Calculated properties

Crystal & Space group & Functional & r2SCAN superconducting critical temperature from the anisotropic Eliashberg equations [K] \\
\hline
PbZr2O2 & I4/mmm & anisotropic Eliashberg theory in r2SCAN & 3.2 \\
Hf2TiNbGa2 & P-4m2 & anisotropic Eliashberg theory in r2SCAN & 1.7 \\